DFT (r2SCAN) run on Hf2NbC3 (space group P-3m1) finished: Bader partial charge averaged over Hf sites = 2.05 e, Bader partial charge averaged over Nb sites = 1.88 e, Bader partial charge averaged over C sites = -1.99 e
DFT (r2SCAN) run on ScZrPdAu (space group Pmm2) finished: Bader partial charge averaged over Sc sites = 1.61 e, Bader partial charge averaged over Zr sites = 1.47 e, Bader partial charge averaged over Pd sites = -1.53 e, Bader partial charge averaged over Au sites = -1.55 e
DFT (r2SCAN) run on SrPdP (space group P-6m2) finished: Bader partial charge averaged over Sr sites = 1.44 e, Bader partial charge averaged over Pd sites = -0.55 e, Bader partial charge averaged over P sites = -0.88 e
r2SCAN+U run on Cs3La3PuO8 (space group R-3m) finished: Bader partial charge averaged over Cs sites = 0.81 e, Bader partial charge averaged over La sites = 2.08 e, Bader partial charge averaged over Pu sites = 2.36 e, Bader partial charge averaged over O sites = -1.38 e
r2SCAN+rVV10 run on YSc3Te2 (space group C2/m) finished: Bader partial charge averaged over Y sites = 1.57 e, Bader partial charge averaged over Te sites = -1.51 e
r2SCAN+rVV10 run on C13H22O (space group P-1) finished: Bader partial charge averaged over C sites = 0.07 e, Bader partial charge averaged over H sites = 0.01 e, Bader partial charge averaged over O sites = -1.25 e
DFT (r2SCAN) run on CsEuCr2O8 (space group P-3m1) finished: Bader partial charge averaged over Cs sites = 0.93 e, Bader partial charge averaged over Eu sites = 2.22 e, Bader partial charge averaged over Cr sites = 2.21 e, Bader partial charge averaged over O sites = -0.95 e
r2SCAN+rVV10 run on Sr8SbP4 (space group C2/m) finished: Bader partial charge averaged over Sr sites = 1.35 e, Bader partial charge averaged over Sb sites = -2.26 e, Bader partial charge averaged over P sites = -2.13 e